| crystal | symmetry | system | theory | remark | result |
|---|---|---|---|---|---|
| Cd6Hg2Se5Te3 | P3m1 | - | PET-OMat-S+D3(BJ) (machine-learned potential) | - | K0 45 GPa |
| RbKCaH4 | I4mm | - | OFR2 | - | volume per atom 19.7 Å3/atom |
| CdZn5S4Se2 | P3m1 | +6.75% shear strain between [0001] and [11-20] | DFT-HSE06 | - | theoretical Eg (direct) 2.405 eV; ΔE vs. the undeformed cell 7.489 meV/atom; shearing stress 1.615 GPa |
| MgY2F8 | C2/m | +3% uniaxial strain along [010] | r²SCAN+D3(BJ)-ATM | - | lowest Γ-point phonon frequency excluding acoustic modes (imaginary reported as negative) 116.4 cm^-1; mean high-frequency relative permittivity 2.251; directionally averaged long-wavelength refractive index 1.500 |
| Sr2CaSbBr2Cl | P4/mmm | - | DFT-HSE06 | - | lowest Γ-point phonon frequency excluding acoustic modes (imaginary reported as negative) 34.82 cm^-1 |
| β-MoB | Cmcm | +3.6% biaxial strain in the (100) plane, other dimensions held | DFT-r2SCAN | - | mean distance to the closest neighbouring atom 2.131 Å; minimum first-shell distance around Mo 2.361 Å; longest center-to-vertex distance in the Mo coordination polyhedron 2.626 Å |
| Ba3In2O5Se | P4/mmm | - | GW (G0W0@HSE06) | - | theoretical Eg (direct) 2.320 eV |
| TaWV2S8 | P3m1 | - | r²SCAN+D3(BJ) | without LO-TO splitting | highest phonon wavenumber at q = 0 (without LO–TO splitting) 436 cm^-1 |
| NaGaGeSe4 | I-4 | - | B3LYP | - | theoretical VBM–CBM gap 3.03 eV |
| Au4BrCl3 | Amm2 | - | M05-2X | - | theoretical VBM–CBM gap 4.73 eV |
| In2GaAlSb4 | P-4m2 | - | DFT-r2SCAN | - | enthalpy of formation -0.23 eV atom⁻¹ |
| LaCuAgGe2 | I-4m2 | - | DFT-r2SCAN | - | ρλ along the c-axis 17.48 10⁻¹⁶ Ω m² |
| Rh5Al3 | Cmmm | - | vdW-DF-cx | - | DOS near EF (about ±0.2 eV) 0.654 states/eV per atom |
| HfSi | Cmcm | - | vdW-DF3-opt2 | doubtful: it includes the strain energy of another functional's geometry | ΔE relative to Pnma 2.77 meV/atom |
| WCoPt | Imm2 | -1% uniaxial strain along [010] | DFT-HSE06 | - | theoretical VBM–CBM gap 0.00 eV |
| MoPd3 | P63/mmc | - | DFT-HSE06 | - | elastic tensor component C33 394.9 GPa; elastic tensor component C44 68.46 GPa; Hill-averaged Poisson ratio 0.336; polycrystalline longitudinal elastic wave velocity vl 5.399 km/s; isotropic aggregate VS 2.682 km/s; ΘD (elastic) 365.8 K |